orthorhombic SrPb2Te3 (space group Immm) by r2SCAN => bulk elastic modulus 40 GPa
monoclinic Zr3W3C5 (space group Cm), ε_biax = -2% in the (001) plane by r2SCAN => electronic density of states near the Fermi level (within about 0.4 eV) 0.349 states/eV per atom, ΔE vs. the undeformed cell 14.94 meV per atom, ⟨σ∥⟩ (tension positive) -9.629 GPa
NiAs-type molybdenum mononitride, [11-20], [1-100] shear strain component = +3.6% by r2SCAN => computed Eg 0.00 eV [experimental value: unstrained MoN (hexagonal, ordered, P63mc): band gap = 0 eV (a metal, no gap)]
Li2GeF6 (space group R3) by PBEsol => C33 61.88 GPa, C44 14.79 GPa, Poisson's ratio (Voigt–Reuss–Hill average) 0.266, longitudinal wave speed cL in a polycrystal 4.495 km/s, vt (polycrystal) 2.536 km/s, θD from elastic constants 379.4 K